According to PBEsol, orthorhombic B<sub>4</sub>P<sub>2</sub>AsSb (Pmm2) (remark: without LO-TO splitting) has an ω<sub>max</sub>(Γ) of 733 cm⁻¹.